First-principles data

Calculations on α-MnS in No. 225 with DFT-PBEsol yield a net moment of 2.04 μB per atom.
With r2SCAN+rVV10, we obtain for the (110) surface of FeAsSe in P21/c (11.8 Å film) a net moment of 0.45 μB per atom.
With DFT-PBEsol, we obtain for the (110) As2SbSe6 surface in No. 15 (15.8 Å slab) a mean distance to the nearest neighbour of 2.504 Å, a distance between the film's outermost nuclei of 14.82 Å and a shortest distance between two atoms of 2.362 Å.
With PET-MAD-S 1.6 (machine-learned potential), we obtain for gold on the platinum site (next to 4 Pd and 8 Pt) in MoPdPt6 in No. 123 (1/24 substitution) a substitution energy of 0.26 eV.
Calculations on a neutral strontium-on-zirconium antisite defect in AlO6Sr2Zr in No. 225 (40-atom simulation cell, with respect to the elemental phases) with r2SCAN+SOC yield a defect formation energy of 10.14 eV.
With DFT-PBEsol, we obtain for gold on the aluminum site in AlNbO6Sr2 in No. 225 (1/4 substitution) a substitution energy of 9.96 eV.
Calculations on zinc on the silver site in AgCdCuGeSe4 in No. 82 (1/4 substitution) with r2SCAN+rVV10 yield a substitution energy of -0.29 eV.
With DFT-r2SCAN, we obtain for a neutral platinum-site vacancy (site 3 of 4) in GaMg2Pt9 in No. 123 (24-atom simulation cell, with respect to the elemental phases) a defect formation energy of 1.94 eV.
Calculations on FeZn2 in No. 139 with PBEsol+DMFT yield a largest lasting moment of a d shell in the paramagnet of 1.959 μB and a largest instantaneous moment of a d shell of 2.356 μB.
Calculations on sulfur on the carbon site (next to 3 Hf and 3 Zr) in C2Hf4N5Zr3 in No. 8 (1/6 substitution) with DFT-HSE06 (remark: doubtful: it includes the strain energy of another functional's geometry) yield a substitution energy of 0.20 eV.
With DFT-r2SCAN, we obtain for the (11-20) BaLa2Pt surface in No. 166 (6.3 Å slab) a work function of 2.65 eV.
Calculations on the (001) ScSe2 surface in No. 12 (5.2 Å slab) with DFT-HSE06 yield a calculated band gap of 2.05 eV.
With BLYP, we obtain for Mn substituting for Al (site 1 of 2) in D022 VAl3 in I4/mmm (16.7% Mn) a density of states within about 0.4 eV of the Fermi level of 0.796 states/eV per atom, a spin polarisation near the Fermi level of 20.92 %, a net spin moment of the cell of 3.367 μB and a largest spin moment on one atom of 2.967 μB.
With DFT-PBEsol, we obtain for Zr3GeO in Cmcm a bulk modulus of 164 GPa.
With DFT-PBEsol, we obtain for CuInPt2 in No. 139 (remark: without LO-TO splitting) a top optical phonon of 200 cm⁻¹.
With DFT-r2SCAN, we obtain for platinum on the gold site (site 3 of 4) in Ag2Au9Pd in No. 123 (1/36 substitution) a density of states within about 0.4 eV of the Fermi level of 0.279 states/eV per atom.